Within CCSD(T)//ωB97X-D3(BJ), the gas-phase reaction e + BCl$_{2}$(NC$_{4}$H$_{8}$) → BCl(NC$_{4}$H$_{8}$) + Cl⁺ + 2e (ligand: pyrrolidino) (remark: not checked against measurements) is found to have a thermochemical reaction threshold ΔE(0 K) of 18.09 eV.

Within PBE0-D3(BJ)//ωB97X-D3(BJ), the gas-phase ion-pair formation e⁻ + Nb(SiMe3)Cl4 → Nb(SiMe3)Cl3⁺ + Cl⁻ + e⁻ (remark: not checked against measurements; a ground state's spin is unsure) is found to have a thermochemical reaction threshold ΔE(0 K) of 6.96 eV.